First-principles data

In₅AuY₃ in P6̄2m by HSE => ΔHf -0.7 eV atom⁻¹
Mg7Tl in P-6m2 by r²SCAN => ΔHf 0.0 eV atom⁻¹